We ran r2SCAN on a Zn atom (bonded to 4 O; 2.37 Å from the defect) at an O vacancy (charge +2; the missing O was bonded to 2 In and 2 Zn; nearest metals In at 2.1 Å, Zn at 2.4 Å, In at 2.5 Å, Zn at 2.7 Å and Zn at 2.9 Å) in In-Ga-Zn oxide (amorphous, 5:1:3 metal atomic ratio) (remark: not checked against measurements; a learned potential made the glass; includes a lasting rearrangement of the glass; without the cell's charged background, about 0.2 eV higher per unit of positive charge; with the core hole its sign may differ) and found that its Zn 1s binding energy shift without final-state effects, relative to the Zn average in the defect-free film is -0.11 eV and its change in the atom's initial-state Zn 1s binding energy on introducing the defect is 0.14 eV.
When the complex of an interstitial O atom and a substitutional S_Mo defect in Mo (molybdenum) (Im-3m) (108-site supercell, pair distance 2.79 Å, no shared host neighbors, O coordinated to 5 Mo) is calculated with r2SCAN, the change in relaxation volume upon pair formation is 1.2 Å³, the largest displacement among the host lattice atoms is 0.36 Å, the Bader charge on O is -1.24 e, the shortest O-Mo interatomic distance is 1.95 Å, the Bader charge on S is -1.01 e and the shortest S-Mo interatomic distance is 2.43 Å.
We ran r²SCAN+rVV10 on Nb on Mo's site beside C on S's site in free-standing monolayer 2H-MoS2 (remark: such values missed their lab check) and found that its charge-state transition level (+1/0) referenced to the VBM is -0.12 eV, its charge-state transition level (+1/0) under the CBM is 1.89 eV, its vacuum-aligned ε(+1/0) is -6.28 eV, its charge-state transition level (0/-1) referenced to the VBM is 0.70 eV, its charge-state transition level (0/-1) under the CBM is 1.07 eV and its vacuum-aligned ε(0/-1) is -5.46 eV.
When Cu(i)-S(O) in monoclinic hafnium oxide (P21/c) (charge 0, spin 1/2, on the O site with 3 Hf at a mean 2.08 Å, about C1 symmetry, nucleus: Cu with 2 O at 1.98 to 2.31 Å, 1 S at 2.20 Å and 4 Hf at 2.65 to 2.84 Å, part of the defect and with the most spin) is calculated with PBEsol on HSE06 geometries (remark: transition-metal guests' couplings missed their lab check; this charge is never the stable one), the copper-63 isotropic hyperfine parameter is 2039 MHz and the ⁶³Cu anisotropic hyperfine constant b (A∥ = a + 2b) is 37.8 MHz.
When the F-43m phase of ZnSe with As-for-Se substitution at 6.25% of the Se positions (doping level 1.4×10²¹ cm⁻³) (periodically doped with neutral impurities, r2SCAN cell parameters from before doping, excluding SOC) is calculated with r2SCAN (remark: the same calculation in HSE06 missed its lab check; the mass is rough, as the band is strongly mixed), the m*h,opt is 0.697 mₑ and the Drude plasma frequency is 1.65 eV.
We ran a mean-field microkinetic model on optB88-vdW//rev-vdW-DF2 (worse than guessing on published processes) on thermal ALD of rhodium films on Rh(100) from Rh(CH2CHCH2)(CO)2, with O2 as the second reactant (doses: 10 Pa for 2 s then 100 Pa for 10 s, with 5 s purges) (remark: this model missed its lab check; the model has no sink for the precursor's carbon, so any that stays limits growth; saturation is unsure, as dense layers rebuild the surface; self-limited growth) and found that its net growth per cycle of rhodium at a deposition temperature of 100 °C is 4.7 atoms/nm², its net growth per cycle of rhodium at a deposition temperature of 200 °C is 5.0 atoms/nm², its net growth per cycle of rhodium at a deposition temperature of 300 °C is 5.2 atoms/nm² and its net growth per cycle of rhodium at a deposition temperature of 400 °C is 4.9 atoms/nm².
We ran HSE06 on r²SCAN geometries on an O atom (bonded to 3 In and 1 Zn; 3.95 Å from the defect) at an O vacancy holding one H (charge -1; as H on metal; the missing O was bonded to 4 In; nearest metals In at 1.9 Å, In at 2.0 Å, In at 2.3 Å, In at 2.9 Å and Zn at 3.7 Å) in amorphous In-Zn-O with In:Zn = 5:1 (remark: such values missed their lab check; a learned potential made the glass; it may ionize in a larger cell; metals trap two of the electrons, and in HSE06 such forms are almost never as stable as charge +1) and found that its ¹⁷O C_Q is 1.94 MHz.
When an In atom (bonded to 5 O and 1 H; to 5 O without the defect; 1.98 Å from the defect) at an O vacancy holding one H (charge -1; as H on metal; the missing O was bonded to 1 Ga and 2 Zn; nearest metals Zn at 1.6 Å, Ga at 1.6 Å, Zn at 2.6 Å, Zn at 2.7 Å and Zn at 3.4 Å) in In-Ga-Zn oxide (amorphous, 2:1:1 metal atomic ratio) is calculated with r2SCAN (remark: not checked against measurements; a learned potential made the glass; it may ionize in a larger cell; metals trap two of the electrons, and in HSE06 such forms are almost never as stable as charge +1; without the cell's charged background, about 0.2 eV higher per unit of positive charge; with the core hole its sign may differ), the In 1s binding energy shift without final-state effects, relative to the In average in the defect-free film is -0.32 eV and the change in the atom's initial-state In 1s binding energy on introducing the defect is -0.26 eV.
We ran RPBE//rev-vdW-DF2 on the reaction Al(N(CH3)2)(dmap)* → Al(dmap)* + N(CH3)2* on Al-terminated NiAl(100) (dmap: 1-dimethylamino-2-propoxide) and found that its forward activation barrier from the adsorbed reactant is 0.59 eV.
We ran HSE06 on r²SCAN geometries on an In atom (neighbours O at 2.06, 2.13, 2.25 and 2.54 Å; H at 1.71 Å; nearest metal Zn at 3.05 Å; 1.71 Å from the defect) at an O vacancy with one H 2.8 Å away (charge -1; as H on metal; the missing O was bonded to 4 In; the metals nearest to the vacant site are In at 1.7 Å, In at 2.0 Å, In at 2.2 Å, In at 2.4 Å and Ga at 3.4 Å) in In-Ga-Zn oxide (amorphous, 3:2:1 metal atomic ratio) (remark: such values missed their lab check, which had only other elements; a learned potential made the glass; it may ionize in a larger cell; metals trap two of the electrons, and in HSE06 such forms are almost never as stable as charge +1) and found that its indium-115 quadrupolar coupling C_Q is -544 MHz and its quadrupolar asymmetry is 0.35.
We ran r²SCAN+rVV10//rev-vdW-DF2 on the reaction H2* → 2 H* on Si-terminated TaSi2(10-12) precovered with 9.2 Cl per nm² (1.53 nm² cell) (remark: the same calculation in rev-vdW-DF2 missed its lab check on clean surfaces' barriers; the layer has a lower arrangement that the search missed; the surface itself rearranges; counts from the reactant's rearranged layer; the top may be too high, as its layer is in a higher form than the reactant's; may include a further rebuilding of the surface; the layer is metastable; getting through the layer probably has a higher barrier; the clean surface's value is doubtful; it binds differently on the clean surface) and found that its coverage-induced shift of the transition-state energy from its clean-surface value, both relative to the gas phase is -0.23 eV.
When the reaction O-AlMe(OiPr)* + NH2 → O-AlMe(OCMe2)* + NH3 (hydrogen abstraction by a radical; following O-H* + AlMe2(OiPr) → O-AlMe(OiPr)* + CH4; the grafted Al is bonded to one O and one OH of the surface) on low-cristobalite SiO2(101) carrying 4.9 single (Q³) SiOH groups per 100 Å² (A_cell = 1.63 nm²) is calculated with RPBE//r²SCAN+rVV10 (remark: not checked against measurements; other bonds change too), the E(separated products) − E(separated reactants) is -0.65 eV, the pre-desorption reaction energy E_rxn (vs. separated reactants) is -1.42 eV and the desorption energy of the gas-phase product is 0.77 eV.